Calculations on cleavage through a sheet of interstitial H in the (100) plane of Ga2O3 (space group C2/m) (β-gallia-type structure, axes b < c < a, β = 104°, 5.64 H per nm² or 1 per primitive cell of the plane, neutral cell, cut between atomic planes 1.83 Å apart, with O outermost on both sides) with DFT (r2SCAN) (remark: not checked against measurements) yield a change in work of separation per H solute atom vs. the undoped crystal, without surface relaxation of -0.69 eV, a theoretical cohesive strength for rigid-block separation of 9.02 GPa and a relative change in maximum cleavage stress compared with the pristine crystal of -43.8 %.
Calculations on cleavage through a sheet of interstitial H in the (100) plane of Cu (space group Fm-3m) (hydrogen sheet concentration 3.92/nm², equivalent to 1 in every 4 primitive planar cells, neutral supercell, split at an interlayer distance of 1.79 Å) with PBEsol on rescaled r2SCAN geometries (remark: not checked against measurements) yield a change in work of separation per H solute atom vs. the undoped crystal, without surface relaxation of -0.47 eV, a critical stress σ_c for rigid cleavage, estimated at the r²SCAN peak-stress opening of 22.9 GPa and a relative shift of the maximum traction from the pure-crystal value, estimated at the opening of maximum traction in r2SCAN of -8.0 %.
Calculations on cleavage through a sheet of interstitial H in the (0001) plane of Ru (space group P63/mmc) (hydrogen sheet concentration 7.9/nm², equivalent to 1 in every 2 primitive planar cells, neutral supercell, split at an interlayer distance of 2.13 Å) with PBEsol on rescaled r2SCAN geometries (remark: not checked against measurements) yield a change in work of separation per H solute atom vs. the undoped crystal, without surface relaxation of -0.96 eV, a critical stress σ_c for rigid cleavage, estimated at the r²SCAN peak-stress opening of 36.8 GPa and a relative shift of the maximum traction from the pure-crystal value, estimated at the opening of maximum traction in r2SCAN of -12.5 %.